{"compound": "AgIn2Sn2", "space_group": "No. 42", "method": "HISS", "mean density of states in a window of roughly ±0.4 eV centred on E_F [states/eV per atom]": 0.381}
{"compound": "HfZrV10", "space_group": "C2/m", "system": "-0.8% biaxial strain in the (001) plane", "method": "HSE06", "mean density of states in a window of roughly ±0.4 eV centred on E_F [states/eV per atom]": 1.110, "E(ε) − E(0) [meV atom⁻¹]": 1.147, "mean in-plane normal stress in the tension-positive convention [GPa]": -1.647}
{"compound": "PtAu3", "space_group": "No. 12", "method": "HSE06", "mean density of states in a window of roughly ±0.4 eV centred on E_F [states/eV per atom]": 0.304}
{"compound": "iridium (Ir)", "space_group": "No. 63", "method": "optB86b-vdW", "mean density of states in a window of roughly ±0.4 eV centred on E_F [states/eV per atom]": 1.253}
{"compound": "MoAl3", "space_group": "Fmmm", "method": "HSE06", "mean density of states in a window of roughly ±0.4 eV centred on E_F [states/eV per atom]": 0.544, "ω_max(Γ) of the simulation cell [cm^-1]": 413.3}
{"compound": "ordered Ba0.5Sr0.5PdGe3", "space_group": "No. 38", "method": "HSE06", "mean density of states in a window of roughly ±0.4 eV centred on E_F [states/eV per atom]": 0.294, "ω_max(Γ) of the simulation cell [cm^-1]": 219.4, "excess enthalpy over a mechanical mixture of I4mm BaPdGe3 and I4mm SrPdGe3 [meV atom⁻¹]": 1.928}
{"compound": "HfZrBr5Cl", "space_group": "Cm", "method": "rVV10", "mean density of states in a window of roughly ±0.4 eV centred on E_F [states/eV per atom]": 0.600, "modulus of rigidity (Hill average) [GPa]": 10.78, "E_Hill [GPa]": 27.06, "ω_max(Γ) of the simulation cell [cm^-1]": 283.7, "excess enthalpy over a mechanical mixture of Amm2 Zr2Br5Cl and Amm2 Hf2Br5Cl [meV atom⁻¹]": -3.639, "Voigt-Reuss-Hill Poisson ratio ν_VRH": 0.255}
{"compound": "Ge2MoSiO6", "space_group": "No. 146", "method": "PBEsol+SOC", "mean density of states in a window of roughly ±0.4 eV centred on E_F [states/eV per atom]": 0.320, "maximum atom-resolved spin moment [μB]": 1.605, "maximum on-site orbital magnetic moment (absolute value) [μB]": 0.079}
{"compound": "Ti2NbAl9", "space_group": "No. 164", "method": "HSEsol", "mean density of states in a window of roughly ±0.4 eV centred on E_F [states/eV per atom]": 0.434}
{"compound": "ScRhNi2", "space_group": "No. 123", "method": "PBEsol+SOC", "mean density of states in a window of roughly ±0.4 eV centred on E_F [states/eV per atom]": 1.120, "maximum atom-resolved spin moment [μB]": 0.328, "maximum on-site orbital magnetic moment (absolute value) [μB]": 0.022}
{"compound": "HfTiSn4", "space_group": "I422", "method": "optPBE-vdW", "mean density of states in a window of roughly ±0.4 eV centred on E_F [states/eV per atom]": 0.717}
{"compound": "ZrTiTe4", "space_group": "P2/m", "method": "r²SCAN+D3(BJ)-ATM+SOC", "mean density of states in a window of roughly ±0.4 eV centred on E_F [states/eV per atom]": 0.409}
{"compound": "ordered Ba0.25Ca0.25Sr0.5Au2", "space_group": "No. 12", "method": "r²SCAN+D3(BJ)-ATM", "mean density of states in a window of roughly ±0.4 eV centred on E_F [states/eV per atom]": 0.333}
{"compound": "Mg2Cu2SnSb", "space_group": "No. 115", "method": "LDA", "mean density of states in a window of roughly ±0.4 eV centred on E_F [states/eV per atom]": 0.247, "excess enthalpy over a mechanical mixture of F-43m MgCuSn and F-43m MgCuSb [meV atom⁻¹]": -6.164}
{"compound": "HfSbBi", "space_group": "P4/nmm", "method": "mBEEF", "mean density of states in a window of roughly ±0.4 eV centred on E_F [states/eV per atom]": 0.323}
{"compound": "CuCd2", "space_group": "Fm-3m", "method": "HISS", "mean density of states in a window of roughly ±0.4 eV centred on E_F [states/eV per atom]": 0.324}
{"compound": "CuS", "space_group": "P63mc", "system": "+2.4% biaxial strain in the (0001) plane, other dimensions held", "method": "r2SCAN", "mean density of states in a window of roughly ±0.4 eV centred on E_F [states/eV per atom]": 0.828, "E(ε) − E(0) [meV atom⁻¹]": 11.91, "mean in-plane normal stress in the tension-positive convention [GPa]": 4.324}
{"compound": "ordered Al0.75Ga0.25Te", "space_group": "No. 221", "method": "HSE06", "mean density of states in a window of roughly ±0.4 eV centred on E_F [states/eV per atom]": 0.336}
{"compound": "MoVN2", "space_group": "No. 174", "method": "rev-vdW-DF2", "mean density of states in a window of roughly ±0.4 eV centred on E_F [states/eV per atom]": 0.458}
{"compound": "ZrVS4", "space_group": "P2/m", "method": "r²SCAN+D3(BJ)", "mean density of states in a window of roughly ±0.4 eV centred on E_F [states/eV per atom]": 0.413, "spin polarisation of the electronic states near the Fermi level [%]": 85.40, "ω_max(Γ) of the simulation cell [cm^-1]": 350.5, "maximum atom-resolved spin moment [μB]": 1.180}
{"compound": "Ti2MoTe6", "space_group": "No. 12", "method": "rVV10", "mean density of states in a window of roughly ±0.4 eV centred on E_F [states/eV per atom]": 0.686, "modulus of rigidity (Hill average) [GPa]": 15.30, "E_Hill [GPa]": 39.67, "ω_max(Γ) of the simulation cell [cm^-1]": 254.1, "Voigt-Reuss-Hill Poisson ratio ν_VRH": 0.297}
{"compound": "Pd3MgIn2", "space_group": "No. 164", "method": "PBEsol", "mean density of states in a window of roughly ±0.4 eV centred on E_F [states/eV per atom]": 0.360, "ω_max(Γ) of the simulation cell [cm^-1]": 246.3, "excess enthalpy over a mechanical mixture of Pm-3m PdIn and Pm-3m PdMg [meV atom⁻¹]": -49.32}
{"compound": "Zr2TiMnAl3", "space_group": "No. 183", "method": "LDA+SOC", "mean density of states in a window of roughly ±0.4 eV centred on E_F [states/eV per atom]": 0.854, "maximum atom-resolved spin moment [μB]": 2.047, "maximum on-site orbital magnetic moment (absolute value) [μB]": 0.008}
{"compound": "Y4Hf3ZrPb4", "space_group": "C2/m", "method": "HSE06", "mean density of states in a window of roughly ±0.4 eV centred on E_F [states/eV per atom]": 0.942}
{"compound": "zirconium disilicide (ZrSi2)", "space_group": "No. 11", "method": "BEEF-vdW", "mean density of states in a window of roughly ±0.4 eV centred on E_F [states/eV per atom]": 0.291}
{"compound": "HfCoNiGa", "space_group": "No. 44", "method": "HSE06", "remark": "doubtful: the cells may be in different spin or electronic states, so their differences needn't come from the stated change", "mean density of states in a window of roughly ±0.4 eV centred on E_F [states/eV per atom]": 0.608}
{"compound": "Pb3GeSi10", "space_group": "No. 160", "system": "in the unit cell of Sn3GeSi10", "method": "r2SCAN", "mean density of states in a window of roughly ±0.4 eV centred on E_F [states/eV per atom]": 0.113}
{"compound": "Sc3Co6CdIn2", "space_group": "No. 12", "method": "HSE06", "mean density of states in a window of roughly ±0.4 eV centred on E_F [states/eV per atom]": 0.303, "ω_max(Γ) of the simulation cell [cm^-1]": 265.0}
{"compound": "Ba6NaCd2In3", "space_group": "No. 71", "system": "+2% biaxial strain parallel to (010)", "method": "r2SCAN", "mean density of states in a window of roughly ±0.4 eV centred on E_F [states/eV per atom]": 0.797, "E(ε) − E(0) [meV atom⁻¹]": 3.432, "mean in-plane normal stress in the tension-positive convention [GPa]": 0.641}
{"compound": "Ta10VCr", "space_group": "No. 12", "method": "r²SCAN+rVV10", "mean density of states in a window of roughly ±0.4 eV centred on E_F [states/eV per atom]": 1.220}
{"compound": "YMnFeSi2", "space_group": "No. 119", "method": "PBEsol", "mean density of states in a window of roughly ±0.4 eV centred on E_F [states/eV per atom]": 0.641, "spin polarisation of the electronic states near the Fermi level [%]": -28.77, "maximum atom-resolved spin moment [μB]": 2.066}
{"compound": "Y6P3TeS2", "space_group": "No. 12", "method": "r2SCAN", "mean density of states in a window of roughly ±0.4 eV centred on E_F [states/eV per atom]": 0.327, "ω_max(Γ) of the simulation cell [cm^-1]": 346.8, "excess enthalpy over a mechanical mixture of R-3m Y2PTe and R-3m Y2PS [meV atom⁻¹]": 33.28}